DFT results

[harmonic transition-state theory on r2SCAN+rVV10//rev-vdW-DF2] dissociation of adsorbed HCHO into adsorbed CH2 and O on Rh(100) (remark: the same calculation in rev-vdW-DF2 missed its lab check on barriers): log10(k_f/s⁻¹) at 200 °C = 2.1, log10(k_f/s⁻¹) at 300 °C = 4.1, log10(k_f/s⁻¹) at 400 °C = 5.5, log10 k_b (s⁻¹ per site, unit coverages) at 300 °C = 1.3, log10 of the reaction probability per incident gas molecule at 300 °C = 0.0
[harmonic transition-state theory on optB88-vdW//rev-vdW-DF2] reaction Ir(MeCp)(cod)* → Ir(cyclo[C(CH2)CHCHCHCH])(cod)* + H* on Ir(211) precovered with 1.1 (MeCp) per nm², 1.82 nm² cell, cod: 1,5-cyclooctadiene (remark: the same calculation in rev-vdW-DF2 missed its lab check on clean surfaces' barriers; an adsorbate's ring lies on the surface, and has nearly left its metal; may be too fast, as any rise to the separated fragments isn't counted): log10(k_f/s⁻¹) at 200 °C = 7.9, log10(k_f/s⁻¹) at 300 °C = 8.7, log10(k_f/s⁻¹) at 400 °C = 9.3